First-principles data

| compound | symmetry | case | theory | remark | result |
|---|---|---|---|---|---|
| platinum(IV) sulfide | R-3m, rhombohedral | two-dimensional crystal, 2 layers | rev-vdW-DF2 | - | direction-averaged hole mass mh (harmonic mean) 0.866 mₑ |
| HfSnO4 | I4_1/amd, tetragonal | - | HSE06 hybrid DFT | doubtful | direction-averaged hole mass mh (harmonic mean) 1.568 mₑ |
| CaBi2F8 | I4/mmm | - | r2SCAN meta-GGA | doubtful | direction-averaged hole mass mh (harmonic mean) 3.782 mₑ |
| cadmium(II) bromide | R-3m, rhombohedral | - | HSE12s | doubtful | direction-averaged hole mass mh (harmonic mean) 1.215 mₑ |
| Mg5CdSSe5 | P31m | - | r2SCAN meta-GGA | - | direction-averaged hole mass mh (harmonic mean) 0.582 mₑ; polycrystalline shear modulus in the Voigt-Reuss-Hill approximation 17.56 GPa; isotropic Young's modulus in the Voigt–Reuss–Hill (VRH) scheme 47.36 GPa; elastic stiffness constant C11 77.08 GPa; elastic stiffness constant C12 43.08 GPa; elastic stiffness constant C13 36.53 GPa |
| indium(III) sulfide | Pbam, orthorhombic | - | DFT-LDA | - | direction-averaged hole mass mh (harmonic mean) 0.743 mₑ |
| CaMgSn2O6 | R3 | - | r2SCAN meta-GGA | doubtful | direction-averaged hole mass mh (harmonic mean) 3.184 mₑ |
| MgGaAlSeS2Te | P1, triclinic | - | r2SCAN meta-GGA | doubtful | direction-averaged hole mass mh (harmonic mean) 1.116 mₑ |
| Hf4Te3SeH4I4 | R3m, rhombohedral | - | SCAN+rVV10 | - | direction-averaged hole mass mh (harmonic mean) 0.626 mₑ |
| GeBiSbTe4 | Pm, monoclinic | - | MS1 | doubtful: the gap is so narrow that the bands may be inverted | direction-averaged hole mass mh (harmonic mean) 0.338 mₑ |
| SiBiTe3 | P-31m, trigonal | - | PBEsol+D3 | doubtful: the gap is so narrow that the bands may be inverted | direction-averaged hole mass mh (harmonic mean) 0.119 mₑ |
| lanthanum scandate | P-6m2, hexagonal | - | r2SCAN meta-GGA | - | direction-averaged hole mass mh (harmonic mean) 1.549 mₑ |
| InGa2Te3 | Cm, monoclinic | two-dimensional crystal, 2 layers | PBEsol+D3 | - | direction-averaged hole mass mh (harmonic mean) 0.964 mₑ |
| CaLaAgTe3 | P2_1/m, monoclinic | - | GGA-PBEsol | - | direction-averaged hole mass mh (harmonic mean) 0.364 mₑ; polycrystalline shear modulus in the Voigt-Reuss-Hill approximation 21.70 GPa; isotropic Young's modulus in the Voigt–Reuss–Hill (VRH) scheme 55.10 GPa; ν_VRH 0.270; polycrystalline longitudinal sound velocity 3.347 km s⁻¹ |
| Ba3ScAlO6 | Cmcm, orthorhombic | - | r2SCAN meta-GGA | - | direction-averaged hole mass mh (harmonic mean) 1.353 mₑ; mixing energy relative to Ba3Al2O6 and Ba3Sc2O6 in the I4/mmm structure -17.23 meV per atom |
| Cs2MgFeH6 | P-3m1, trigonal | - | GGA-PBEsol | doubtful | direction-averaged hole mass mh (harmonic mean) 9.150 mₑ |
| Re2SeTe3 | P-1, triclinic | - | r2SCAN+rVV10 | - | direction-averaged hole mass mh (harmonic mean) 0.582 mₑ |
| InGa3Te2S2 | Pm, monoclinic | - | r2SCAN meta-GGA | doubtful | direction-averaged hole mass mh (harmonic mean) 0.349 mₑ |
| Rb2GeClI3 | Immm, orthorhombic | - | rSCAN | - | direction-averaged hole mass mh (harmonic mean) 0.146 mₑ |
| Hg8N4ICl3 | P-3m1, trigonal | - | r2SCAN meta-GGA | - | direction-averaged hole mass mh (harmonic mean) 0.692 mₑ |
| Y3Sc3In2N8 | P2/m, monoclinic | - | mBEEF | - | direction-averaged hole mass mh (harmonic mean) 0.497 mₑ |
| Rb2ZrBrCl5 | I4mm, tetragonal | - | MS1 | doubtful | direction-averaged hole mass mh (harmonic mean) 1.535 mₑ |
| magnesium orthogermanate | Fddd, orthorhombic | - | r2SCAN+D3(BJ)-ATM | - | direction-averaged hole mass mh (harmonic mean) 1.501 mₑ |
| Mg2ZnV2O8 | C2/m | - | GGA-PBEsol | - | direction-averaged hole mass mh (harmonic mean) 1.558 mₑ; polycrystalline shear modulus in the Voigt-Reuss-Hill approximation 58.85 GPa; isotropic Young's modulus in the Voigt–Reuss–Hill (VRH) scheme 152.2 GPa; ω_max(Γ) of the simulation cell 855.7 cm-1; mixing energy relative to Mg3V2O8 and Zn3V2O8 in the R-3m structure -2.232 meV per atom; ν_VRH 0.293 |
| Bi2Sb2S3Te3 | Pm, monoclinic | two-dimensional crystal, 1 layer | rVV10 | - | direction-averaged hole mass mh (harmonic mean) 0.429 mₑ |
| Cs3Rb2AuBiSb | R3m | - | BEEF-vdW | doubtful | direction-averaged hole mass mh (harmonic mean) 1.117 mₑ |
| Li3Ta2NbCo3Al3 | Imm2, orthorhombic | - | r2SCAN+rVV10 | doubtful | direction-averaged hole mass mh (harmonic mean) 0.432 mₑ |
| In2Si2Te5S | - | two-dimensional crystal | HSEsol | doubtful | direction-averaged hole mass mh (harmonic mean) 0.239 mₑ |
| Ca4GeTe5 | I4, tetragonal | - | r2SCAN meta-GGA | - | direction-averaged hole mass mh (harmonic mean) 0.728 mₑ |
| Cd4HgS3Se2 | Imm2, orthorhombic | - | TM | - | direction-averaged hole mass mh (harmonic mean) 0.218 mₑ |
| scandium oxyiodide | C2/m, monoclinic | two-dimensional crystal, 1 layer | rVV10 | - | direction-averaged hole mass mh (harmonic mean) 0.474 mₑ |
| TaMnFeSn | F-43m, cubic | - | r2SCAN meta-GGA | - | direction-averaged hole mass mh (harmonic mean) 0.521 mₑ |